Simulation summary

formula; space group; theory; result; measured
CuMn4Pt2Zn; C222, #21; r2SCAN meta-GGA; "mass density 10.93 g cm⁻³; average nearest-neighbor distance 2.665 Å; lattice parameter a 5.351 Å; length of lattice vector b 7.833 Å; length of lattice vector c 5.355 Å; ⟨d⟩ from the Zn site to its 12 NNs 2.711 Å"; -
CdS; P6_3mc, #186; GGA-PBEsol; "mass density 4.834 g cm⁻³; average nearest-neighbor distance 2.526 Å; lattice parameter a 4.127 Å; length of lattice vector c 20.19 Å; ⟨d⟩ from the Cd site to its 4 NNs 2.526 Å"; CdS (greenockite, P63mc): density 4.824 g/cm³ (calculated from cell, X-ray cell)